First-principles data

B2GP-PLYP-D3(BJ)//ωB97X-D3(BJ) run on gas-phase dissociative ionization e⁻ + GeH3Et → GeH2Et + H⁺ + 2 e⁻ (remark: not checked against measurements) finished: thermodynamic threshold energy at 0 K = 17.11 eV
B2GP-PLYP-D3(BJ)//ωB97X-D3(BJ) run on ion-pair production in the gas phase (e + MoF3Cl → MoF2Cl⁺ + F⁻ + e) (remark: not checked against measurements) finished: thermodynamic threshold energy at 0 K = 10.40 eV
PBE0-D3(BJ)//ωB97X-D3(BJ) run on the gas-phase dissociative electron attachment e⁻ + Ir(hfac)(CO) → Ir(CO)⁻ + hfac, hfac: hexafluoroacetylacetonato (remark: not checked against measurements) finished: thermodynamic threshold energy at 0 K = 2.56 eV
r2SCAN-D4//ωB97X-D3(BJ) run on Co(NO)(PH3)⁻ + CO⁺ ion-pair channel of gas-phase Co(CO)(NO)(PH3) under electron impact (remark: not checked against measurements) finished: thermodynamic threshold energy at 0 K = 15.16 eV
B2GP-PLYP-D3(BJ)//ωB97X-D3(BJ) run on electron-impact cracking of MoO2H gas to MoO2⁺ + H + 2e⁻ (remark: not checked against measurements; spin-contaminated) finished: thermodynamic threshold energy at 0 K = 11.62 eV
B2GP-PLYP-D3(BJ)//ωB97X-D3(BJ) run on ion-pair production in the gas phase (e + SeCl4 → SeCl3⁺ + Cl⁻ + e) (remark: not checked against measurements) finished: thermodynamic threshold energy at 0 K = 6.39 eV
r2SCAN-D4//ωB97X-D3(BJ) run on dissociative (e,2e) reaction of gas-phase RhF(CO)3 leading to neutral Rh(CO)3 and the F⁺ ion (remark: not checked against measurements) finished: thermodynamic threshold energy at 0 K = 21.84 eV
CCSD(T)//ωB97X-D3(BJ) run on the gas-phase dissociative electron attachment e⁻ + Al(O2CH)2 → Al(O2CH)⁻ (rearranged) + O2CH (remark: not checked against measurements) finished: thermodynamic threshold energy at 0 K = 3.87 eV
B2GP-PLYP-D3(BJ)//ωB97X-D3(BJ) run on ion-pair production in the gas phase (e + SiF3O → SiF3⁺ + O⁻ + e) (remark: not checked against measurements) finished: thermodynamic threshold energy at 0 K = 12.58 eV
ωB97M-V//ωB97X-D3(BJ) run on gas-phase dissociative ionization e⁻ + Hf(EtCp) → Hf⁺ + EtCp + 2 e⁻ (remark: not checked against measurements; spin-contaminated; an atom's spin-orbit lowering may be too small) finished: thermodynamic threshold energy at 0 K = 10.61 eV
B2GP-PLYP-D3(BJ)//ωB97X-D3(BJ) run on gas-phase dissociative electron attachment e⁻ + ZrMe2 → ZrMe⁻ + CH3 (remark: not checked against measurements; a ground state's spin is unsure; spin-contaminated) finished: thermodynamic threshold energy at 0 K = 2.37 eV
r2SCAN-D4//ωB97X-D3(BJ) run on EI fragmentation of gaseous Ga(OH2) to Ga⁺ (Ga(OH2) + e⁻ → Ga⁺ + H2O + 2e⁻) (remark: not checked against measurements) finished: thermodynamic threshold energy at 0 K = 6.40 eV
B2GP-PLYP-D3(BJ)//ωB97X-D3(BJ) run on gas-phase dissociative electron attachment e⁻ + Sn(nBu)Cl2 → SnCl2 + nBu⁻ (remark: not checked against measurements) finished: thermodynamic threshold energy at 0 K = 0.97 eV
CCSD(T)//ωB97X-D3(BJ) run on gas-phase dissociative ionization e⁻ + TaO(OMe) → TaO + OCH3⁺ (rearranged) + 2 e⁻ (remark: not checked against measurements) finished: thermodynamic threshold energy at 0 K = 11.79 eV
r2SCAN-D4//ωB97X-D3(BJ) run on gas-phase ion-pair formation e⁻ + tBuCOOH → (CH3)2CC(O)OH⁺ (rearranged) + CH3⁻ + e⁻, parent molecule: pivalic acid (remark: not checked against measurements) finished: thermodynamic threshold energy at 0 K = 10.26 eV
ωB97M-V//ωB97X-D3(BJ) run on gas-phase ion-pair formation e⁻ + HfMe2 → HfMe⁺ + CH3⁻ + e⁻ (remark: not checked against measurements; the spin-orbit correction may lower a closed shell slightly too much; spin-contaminated) finished: thermodynamic threshold energy at 0 K = 9.35 eV
r2SCAN-D4//ωB97X-D3(BJ) run on reaction ZnH(NiPr2)(g) + e⁻ → ZnH⁻(g) + NiPr2(g) (remark: not checked against measurements) finished: thermodynamic threshold energy at 0 K = 2.17 eV
PBE0-D3(BJ)//ωB97X-D3(BJ) run on gas-phase dissociative electron attachment e⁻ + SnF4(NCMe) → SnF4⁻ + MeCN, NCMe: acetonitrile (remark: not checked against measurements) finished: thermodynamic threshold energy at 0 K = -1.73 eV
r2SCAN-D4//ωB97X-D3(BJ) run on Br-loss channel forming HfCl2⁻ in DEA to gaseous HfCl2Br (remark: not checked against measurements) finished: thermodynamic threshold energy at 0 K = 3.51 eV
ωB97M-V//ωB97X-D3(BJ) run on the gas-phase dissociative ionization e⁻ + TiF(NH2) → Ti(NH2) + F⁺ + 2 e⁻ (remark: not checked against measurements) finished: thermodynamic threshold energy at 0 K = 23.90 eV
r2SCAN-D4//ωB97X-D3(BJ) run on electron-induced heterolysis ZrF3(NH2) → ZrF3⁺ + NH2⁻ in the gas phase (remark: not checked against measurements) finished: thermodynamic threshold energy at 0 K = 11.51 eV
B2GP-PLYP-D3(BJ)//ωB97X-D3(BJ) run on dissociative attachment of a free electron to an isolated BiCl molecule producing Bi and Cl⁻ (remark: not checked against measurements) finished: thermodynamic threshold energy at 0 K = -0.45 eV
r2SCAN-D4//ωB97X-D3(BJ) run on process e⁻ + RhCl(PF3) → RhCl + PF3⁻ (dissociative attachment, gas phase) (remark: not checked against measurements; a ground state's spin is unsure) finished: thermodynamic threshold energy at 0 K = 2.32 eV
B2GP-PLYP-D3(BJ)//ωB97X-D3(BJ) run on dissociative (e,2e) reaction of gas-phase GeClI2 leading to neutral GeI2 and the Cl⁺ ion (remark: not checked against measurements) finished: thermodynamic threshold energy at 0 K = 15.07 eV
r2SCAN-D4//ωB97X-D3(BJ) run on the gas-phase dissociative ionization e⁻ + SiMe2Et → SiMeEt⁺ + CH3 + 2 e⁻ (remark: not checked against measurements) finished: thermodynamic threshold energy at 0 K = 10.15 eV
ωB97M-V//ωB97X-D3(BJ) run on gas-phase dissociative electron attachment e⁻ + Mo(NtBu)Br → Mo(NtBu) + Br⁻ (remark: not checked against measurements; a ground state's spin is unsure) finished: thermodynamic threshold energy at 0 K = 1.08 eV
ωB97M-V//ωB97X-D3(BJ) run on H-loss channel forming GeF2⁻ in DEA to gaseous GeHF2 (remark: not checked against measurements) finished: thermodynamic threshold energy at 0 K = 0.22 eV
PBE0-D3(BJ)//ωB97X-D3(BJ) run on gas-phase dissociative ionization e⁻ + Al(C5Me5)Me2 → AlMe2 + C5Me5⁺ + 2 e⁻ (remark: not checked against measurements) finished: thermodynamic threshold energy at 0 K = 9.84 eV
r2SCAN-D4//ωB97X-D3(BJ) run on the gas-phase dissociative ionization e⁻ + SeH(NMe2) → SeH + NMe2⁺ + 2 e⁻ (remark: not checked against measurements; a ground state's spin is unsure; the ion is taken intact, though it has a lower isomer) finished: thermodynamic threshold energy at 0 K = 10.43 eV
PBE0-D3(BJ)//ωB97X-D3(BJ) run on the gas-phase dissociative electron attachment e⁻ + AlH(OtBu) → AlH⁻ + OtBu (remark: not checked against measurements) finished: thermodynamic threshold energy at 0 K = 3.16 eV
PBE0-D3(BJ)//ωB97X-D3(BJ) run on gas-phase dissociative electron attachment e⁻ + AlMe(SiMe3) → Al(SiMe3)⁻ + CH3 (remark: not checked against measurements) finished: thermodynamic threshold energy at 0 K = 1.63 eV
B2GP-PLYP-D3(BJ)//ωB97X-D3(BJ) run on gas-phase ion-pair formation e⁻ + Mo(CO)4(PMe3) → Mo(CO)3(PMe3)⁻ + CO⁺ + e⁻ (remark: not checked against measurements) finished: thermodynamic threshold energy at 0 K = 14.68 eV